HfMo₂N₄TiV₄ (Pmm2) (1 + 1 superlattice) was studied in r2SCAN meta-GGA, where its density of states within about 0.4 eV of the Fermi level equals 0.599 states/eV per atom.
AgCoRh (Pmm2) was studied in DFT (PBEsol), where its net magnetic moment equals 0.81 μB/atom.